{"formula": "trirutile MgBi2O6", "xc": "r2SCAN+rVV10", "median photon energy hν for optical transitions [eV]": 4.891}
{"formula": "monoclinic AgCu2Sn4", "sg": "C2/m", "xc": "hybrid DFT (HSE06)", "remark": "without LO-TO splitting", "top zone-centre optical mode [cm⁻¹]": 162}
{"formula": "tetragonal La5KS8", "sg": "I-4", "xc": "SevenNet-l3i5 (machine-learned potential)", "VRH shear modulus G [GPa]": 29.12, "Young's modulus E in the Hill approximation [GPa]": 75.89, "elastic stiffness constant C11 [GPa]": 111.0, "elastic stiffness constant C12 [GPa]": 36.09, "elastic stiffness constant C13 [GPa]": 40.28, "elastic stiffness constant C33 [GPa]": 123.8}
{"formula": "Cd5BeS3Te3", "sg": "Cm", "case": "-1.2% biaxial strain in the (001) plane", "xc": "DFT (r2SCAN)", "calculated band gap [eV]": 1.19}